r2SCAN meta-GGA run on InGaZnO4 in a low-density amorphous state at 4.75 g/cm³, O atom (bonded to 2 Ga and 1 Zn at 1.84 to 2.04 Å), melt-quench model no. 2, without defects (remark: such values missed their lab check; a learned potential made the glass) finished: C_Q(¹⁷O) = 5.42 MHz, quadrupolar asymmetry parameter ηQ = 0.33